Simulation summary

## disilicon carbide(1 0 0) slab (Imm2), 8.1 Å thick
non-SCC DFTB (tight binding) results
surface energy: 1.65 J/m²

## 4H-silver(0001) slab, 4.7 Å thick
MACE-MPA-0 (machine-learned potential) results
surface energy: 0.69 J/m²
lab value: Ag (Fm-3m): mean surface energy 1.1 J/m² (solid-vapour, at the melting point)

## ordered In0.75Ga0.25Te(1 0 0) slab (I-42m), 4.1 Å thick
DFT (r2SCAN) results
remark: doubtful: it includes the strain energy of another functional's geometry
surface energy: 0.18 J/m²

## CoAg(11-20) slab (P-6m2), 8.1 Å thick
DFT-PBE results
surface energy: 0.88 J/m²

## ScInN2 (R-3m), (11-20) surface, 6.5 Å film
DFT (LDA) results
remark: doubtful: it includes the strain energy of another functional's geometry
surface energy: 2.20 J/m²

## HfTi2NbN4(0 1 0) slab (C2/m), 6.1 Å thick
DFT-PBEsol results
surface energy: 2.89 J/m²

## TaMoN2(11-20) slab (P63/mmc), 4.4 Å thick
PET-OMat-S (machine-learned potential) results
surface energy: 2.38 J/m²

## ordered K0.5Li0.5NbSe2(11-20) slab (P-3m1), 7.0 Å thick
DFT-PBE results
remark: doubtful: it includes the strain energy of another functional's geometry
surface energy: 0.92 J/m²

## CoFe3 (P4/mmm), (110) surface, 4.0 Å film
PW91 results
remark: doubtful: it includes the strain energy of another functional's geometry
surface energy: 2.59 J/m²

## germanium dioxide(1 0 0) slab (P43212), 10.0 Å thick
DFT (r2SCAN) results
remark: doubtful: it includes the strain energy of another functional's geometry
surface energy: 0.53 J/m²

## RuCuAl2(1 1 0) slab (Cmme), 4.3 Å thick
DFT-PBEsol results
surface energy: 1.80 J/m²

## In3Al2GaN6(0 1 0) slab (Cm), 14.9 Å thick
DFT (r2SCAN) results
surface energy: 1.59 J/m²

## MnFe2Co (P4mm), (110) surface, 6.0 Å film
MEAM (force field) results
surface energy: 2.05 J/m²

## β-manganese pyrovanadate(1 1 0) slab, 10.2 Å thick
PBE+U results
remark: doubtful: it includes the strain energy of another functional's geometry
surface energy: 0.49 J/m²

## Ba2YNbO6 (Fm-3m), (110) surface, 9.0 Å film
DFT-PBEsol results
remark: doubtful: it includes the strain energy of another functional's geometry
surface energy: 1.43 J/m²

## ZrTiC2 (R-3m), (11-20) surface, 4.8 Å film
DFT-PBEsol results
surface energy: 3.65 J/m²

## orthorhombic magnesium germanium nitride(0 1 0) slab (Pna21), 6.7 Å thick
MACE-MPA-0 (machine-learned potential) results
surface energy: 1.79 J/m²

## face-centered cubic lithium(0 0 1) slab, 15.1 Å thick
MEAM (force field) results
surface energy: 0.41 J/m²

## RuCoPtNi(1 1 0) slab (P4mm), 5.6 Å thick
SevenNet-0 (machine-learned potential) results
surface energy: 2.27 J/m²

## ordered RbCl0.5I0.5(1 1 0) slab (P4/mmm), 5.8 Å thick
DFT (r2SCAN) results
surface energy: 0.15 J/m²

## LiBi(1 1 0) slab (P4/mmm), 7.1 Å thick
WC results
remark: doubtful: it includes the strain energy of another functional's geometry
surface energy: 0.48 J/m²

## ordered Zr0.5Ti0.5N(11-20) slab (P-6m2), 4.6 Å thick
DFT-PBEsol results
surface energy: 2.89 J/m²

## monoclinic InGaO3(0 0 1) slab, 11.9 Å thick
DFT (r2SCAN) results
remark: doubtful: it includes the strain energy of another functional's geometry
surface energy: 1.59 J/m²

## ScTaFeCo(1 1 0) slab (P4mm), 6.5 Å thick
DFT-PBE results
surface energy: 2.00 J/m²